Computed values

| compound | space group | system | functional | remark | result |
|---|---|---|---|---|---|
| SrVSbO₆ | No. 2 | P1̄ chemical order, 67% hetero-pairs | DFT (r2SCAN) | doubtful: two programs disagree under PBEsol | extinction coefficient at 193 nm 1.075 |
| ScSiO | No. 166 | - | DFT-PBEsol | - | extinction coefficient at 193 nm 2.150 |
| NaP3O8 | C2/m | - | DFT-PBEsol | - | extinction coefficient at 193 nm 0.156; long-wavelength index of refraction (isotropic average) 1.651 |
| Xe (xenon) | No. 229 | at 1 GPa | G0W0+BSE | - | extinction coefficient at 193 nm 0.000 |
| Bi₂SiN₂O₂ | No. 164 | - | DFT-PBEsol | - | extinction coefficient at 193 nm 1.794 |
| ScB₃N₄ | No. 38 | Ima2 atomic arrangement | B3PW91 | doubtful: a label or description may not fit the structure that was computed | extinction coefficient at 193 nm 1.050 |
| CoTi₃Cu₄ | No. 99 | - | DFT (r2SCAN) | doubtful: two programs disagree under PBEsol | extinction coefficient at 193 nm 1.937 |
| Cs₄Pb₂Cl₄IBr₃ | No. 38 | - | hybrid DFT (HSE06) | doubtful | extinction coefficient at 193 nm 0.876 |
| KSrBi | No. 129 | - | DFT-PBEsol | - | extinction coefficient at 193 nm 1.246 |
| BaHfSb₂O₈ | No. 164 | - | DFT-PBEsol | - | extinction coefficient at 193 nm 0.870 |
| CaPbTe₂ | No. 123 | - | DFT-PBEsol | - | extinction coefficient at 193 nm 1.959 |
| Hf2FeIn | P4/mmm | - | DFT-PBEsol | doubtful | extinction coefficient at 193 nm 2.599 |